{"compound": "one Mo atom on free-standing pristine monolayer WSe₂ in the 1H phase, under 6% biaxial tension", "method": "r²SCAN+rVV10", "remark": "not checked against measurements; may not be converged; a trap on the path costs more to leave", "barrier to pass through the sheet from where it lands [eV]": 0.13}
{"compound": "Pd adatom on a free-standing 1H-NbS₂ monolayer containing a single top-layer S vacancy", "method": "rev-vdW-DF2", "remark": "not checked against measurements; from below, a trap on the path costs more to leave", "barrier to pass through the sheet from where it lands (from above) [eV]": 1.94, "barrier to pass through the sheet from where it lands (from below) [eV]": 1.55}
{"compound": "one Ir atom on free-standing pristine monolayer MoS₂ in the 1H phase, under 4% biaxial tension", "method": "HSE06+rVV10 on r²SCAN+rVV10 geometries", "remark": "not checked against measurements; a trap on the path costs more to leave", "barrier to pass through the sheet from where it lands [eV]": 0.76}
{"compound": "one In adatom on free-standing graphene with an isolated C vacancy at a biaxial tensile strain of 6%", "method": "r²SCAN+rVV10", "remark": "not checked against measurements", "barrier to pass through the sheet from where it lands [eV]": 0.38}
{"compound": "one Ru atom on free-standing monolayer 1T-PtS2 with one S vacancy in the upper face", "method": "r²SCAN+rVV10", "remark": "not checked against measurements; from below, a trap on the path costs more to leave; assumes that the spin changes freely", "barrier to pass through the sheet from where it lands (from above) [eV]": 2.32, "barrier to pass through the sheet from where it lands (from below) [eV]": 1.44}
{"compound": "isolated W atom on free-standing monolayer 1H-MoS₂ containing a tilt grain boundary of misorientation angle 21.8° made of 5- and 7-membered rings with Mo-Mo homoelemental bonds", "method": "HSE06+rVV10 on r²SCAN+rVV10 geometries", "remark": "not checked against measurements; a trap on the path costs more to leave; leaving the opening costs more", "barrier to pass through the sheet from where it lands [eV]": 0.39}
{"compound": "Cd adatom on free-standing graphene with a divacancy having 4 edge C atoms substituted by O", "method": "HSE06+rVV10 on r²SCAN+rVV10 geometries", "remark": "not checked against measurements", "barrier to pass through the sheet from where it lands [eV]": 3.09}
{"compound": "free-standing monolayer h-BN with a four-atom hole (one N and its three neighbours) whose 6 rim atoms each carry one H, plus one adsorbed Co atom", "method": "RPBE on r²SCAN+rVV10 geometries", "remark": "not checked against measurements", "barrier to pass through the sheet from where it lands [eV]": 0.72}